- parallel bilayer of MoSe2 on WSe2 midway between AbA BcB and AbA CaC stacking, sites lettered from the bottom, anions in capitals, strained to a common lattice, doped by two symmetric gates, carriers at 300 K, atoms held fixed: LDA (remark: not checked against measurements) F_elec w.r.t. AbA BcB stacking at a 2D electron density of 3×10¹³ cm⁻² 19.74 meV per unit cell
- bilayer of WSSe (Se-W-S from the bottom) on WSSe (S-W-Se from the bottom) midway between AbA BcB and AbA CaC stacking, sites lettered from the bottom, anions in capitals, doped by two symmetric gates, carriers at 300 K, atoms held fixed: r²SCAN+rVV10 (remark: not checked against measurements) F_elec w.r.t. AbA BcB stacking at a 2D electron density of 3×10¹³ cm⁻² 12.45 meV per unit cell